First-principles data

formula & symmetry & theory & result \\
\hline
TlPr2MnTe5 & P-1 & r2SCAN & density 6.59 g/cm3; energy above the lowest-energy combination of other phases 47 meV atom⁻¹; density of states at the Fermi energy 0.04 per eV per atom \\
rhombohedral Ge$_2$SiP$_4$ & R$\bar{3}$, rhombohedral & r2SCAN+rVV10 & atomic volume 18.3 Å³/atom \\
orthorhombic NbW$_3$O$_8$ & Imm2, orthorhombic & r2SCAN+U & atomic volume 11.8 Å³/atom \\
tetragonal MoNi$_2$ZnP$_3$ & P4/nmm, tetragonal & r2SCAN+rVV10 & atomic volume 12.8 Å³/atom \\
Ca3Y2Sb4 & P21/c & r2SCAN & formation enthalpy -1.28 eV per atom \\
monoclinic Ru$_2$VO$_5$ & Pm, monoclinic & r2SCAN+U & density 6.59 g/cm3; energy above the lowest-energy combination of other phases 73 meV atom⁻¹; density of states at the Fermi energy 0.43 per eV per atom \\
ScSn2Bi3 & R3m & r2SCAN+rVV10 & formation enthalpy -0.11 eV per atom \\
Li13Ti15C135 & Cmmm & r2SCAN & incompressibility 139 GPa \\